First-principles data

Crystal; Symmetry; Case; Method; Remark; Result
MnO3Zn; R-3, #148; -; SevenNet-l3i5 (machine-learned potential); -; cell volume per atom 10 Å3/atom
InAl3N3P; Pm; -; HSE06; -; theoretical Eg (direct) 0.916 eV
CaMgTe2; P4/mmm, #123; -; PBEsol+D3; -; cell volume per atom 29 Å3/atom
Be2Mg2STe3; Pmm2, #25; -; MS-PBEl; -; cell volume per atom 26 Å3/atom
SbY2; P4/nmm, #129; -; r²SCAN+SOC; -; DOS near EF (about ±0.2 eV) 0.742 states/eV per atom
TiCu2Ga; Fm-3m; -; r²SCAN-L; -; formation energy -0.2 eV atom⁻¹
AlCd2KSe4; I-4, #82; at a pressure of 2 GPa; r²SCAN; -; "length of lattice vector a 6.020 Å; unit cell dimension c 12.65 Å; ρ 4.396 g/cm^3; average nearest-neighbor distance 2.526 Å; average distance from the K site to its 4 nearest neighbors 2.979 Å"
Hg6S3SeTe2; C2/m, #12; -; PBEsol; -; DOS near EF (about ±0.4 eV) 0.437 states/eV per atom
Ag2Cl6KY; R-3, #148; -; evGW@r²SCAN; -; theoretical Eg (direct) 6.519 eV
Al4As6GaIn; P3m1, #156; -; PBEsol; -; "elastic stiffness c13 34.24 GPa; elastic stiffness c33 142.2 GPa; elastic stiffness c44 29.07 GPa; Poisson's ratio (Hill) 0.276; Vickers hardness HV from an empirical formula 5.435 GPa; vL (polycrystal) 5.175 km/s"
Nb4VZn; Amm2, #38; -; r²SCAN; -; "ρ 8.148 g/cm^3; average nearest-neighbor distance 2.743 Å; length of lattice vector a 3.366 Å; lattice constant b 4.439 Å; unit cell dimension c 13.31 Å; avg. distance from V to its 8 NNs 2.758 Å"
RbS4TlY2; P-6m2, #187; -; r²SCAN; -; "lowest zone-centre optic mode frequency (negative when imaginary) 40.14 cm⁻¹; average κL at 300 K 2.210 W m⁻¹ K⁻¹; κL perpendicular to c at 300 K 2.933 W m⁻¹ K⁻¹; lattice thermal conductivity in the c direction at 300 K 0.764 W m⁻¹ K⁻¹; isotropic average of the lattice thermal conductivity tensor at 300 K in the absence of isotopic disorder 2.220 W m⁻¹ K⁻¹"
ClGa; C2/m, #12; -; LDA; -; lowest zone-centre optic mode frequency (negative when imaginary) 41.86 cm⁻¹
B2V2Zr; I4/mmm, #139; -; SevenNet-0 (machine-learned potential); -; formation energy -0.7 eV atom⁻¹
B2CoPd; Amm2, #38; -; MACE-MPA-0 (machine-learned potential); without LO-TO splitting; ω_max(Γ) 651 cm⁻¹
C3F3LaO9Y2; Amm2, #38; -; r²SCAN; -; "ρ 4.492 g/cm^3; average nearest-neighbor distance 1.613 Å; length of lattice vector a 4.823 Å; lattice constant b 12.22 Å; unit cell dimension c 6.947 Å; avg. distance from La to its 11 NNs 2.585 Å"
Cd3Mg2S3Te2; R3m, #160; -0.8% uniaxial strain parallel to [11-20]; HSE06; -; "theoretical Eg (direct) 0.995 eV; energy relative to the unstrained structure 0.278 meV/atom; σ (uniaxial, tension positive) -0.395 GPa"
Ag3CuNi; Cm, #8; at a pressure of 8 GPa; r²SCAN; without LO-TO splitting; ω_max(Γ) 221 cm⁻¹
Au2CaSrZn; Imm2, #44; +2% uniaxial strain parallel to [001]; PBEsol; -; theoretical VBM–CBM gap 0.0 eV
In2O6Sr3; I4/mmm, #139; -; SevenNet-0 (machine-learned potential); -; cell volume per atom 16 Å3/atom
CuF3; C2/m; -0.8% biaxial strain in the (001) plane; mTASK; -; largest local spin magnetic moment μ_spin 1.117 μB
BaC2MgO6; R-3, #148; -; PBEsol; doubtful; hole eff. mass (directional harmonic avg.) 2.269 m0
Ca2O3Sr; P-3m1, #164; -; rigid-ion Morse (force field); -; "elastic stiffness c44 76.60 GPa; Poisson's ratio (Hill) 0.269; vL (polycrystal) 6.605 km/s; isotropic aggregate VS 3.714 km/s; elastic-constant Debye temperature TD 502.9 K"
InGaAlBN4; I-4; -; BLYP; doubtful: it includes the strain energy of another functional's geometry; formation energy -0.4 eV atom⁻¹
AlCo2IrPt2; P4mm, #99; -; LDA+SOC; -; "DOS near EF (about ±0.2 eV) 1.169 states/eV per atom; largest local spin magnetic moment μ_spin 1.765 μB; maximum absolute site-resolved orbital moment m_orb 0.085 μB"
Ti3TeSe; Cmcm; -; rVV10; -; bulk modulus K 50 GPa
Se2Zr; P63mc, #186; lattice fixed to that of TiSe2; optB88-vdW; -; DOS near EF (about ±0.2 eV) 0.250 states/eV per atom
Na2Pt3Te4; Fmmm, #69; -; PET-MAD-S 1.6 (machine-learned potential); -; cell volume per atom 27 Å3/atom
Sc2Ru3Sn; Cmmm; -; rev-vdW-DF2; -; DOS near EF (about ±0.2 eV) 0.694 states/eV per atom
HfZr2SiO8; I-42m; at 20 GPa; r²SCAN+D3(BJ)-ATM; -; theoretical VBM–CBM gap 4.8 eV
Ag3As11; Cm, #8; (001) plane strained biaxially by +1%; r²SCAN; -; lowest zone-centre optic mode frequency (negative when imaginary) 36.97 cm⁻¹
B2GaN4Sc; Cmmm, #65; -; r²SCAN; -; "ρ 4.727 g/cm^3; average nearest-neighbor distance 1.983 Å; length of lattice vector a 5.790 Å; lattice constant b 8.002 Å; unit cell dimension c 2.916 Å; average distance from the B site to its 6 nearest neighbors 2.038 Å"